DFT results

| compound | symmetry | system | observed | method | EA [eV] |
|---|---|---|---|---|---|
| β-Si3N4 | P63/m | (0001) surface, 7.3 Å film | Si3N4 (amorphous): electron affinity = 2.1 eV | PBE+D3(BJ) | 4.03 |
| ZnTe | F-43m | (110) surface, 10.6 Å film | ZnTe (F-43m): electron affinity = 3.5 eV (300 K) | HSE06 | 3.09 |
| CsI | - | (110) film, about 11 Å thick | - | PBE | 1.68 |
| AlPS4 (aluminium thiophosphate) | I-4 | (100) surface, slab thickness = 11.1 Å | - | LDA | 4.77 |